First-principles data

Crystal, System, Functional, Remark, Fluorine–carbon separation in the transition state for the bond that breaks [Å]
bare amorphous InGaZnO4, "etch step COF2(g) → COF (on 1 Ga and 1 O) + F (on 2 Zn), with the surface's O-Ga and In-O formed (COF2 breaking its C-F bond), 1.16 nm² cell", r2SCAN+rVV10, one patch of a glass that a learned potential made; the saddle covers only a later part of the step, 1.46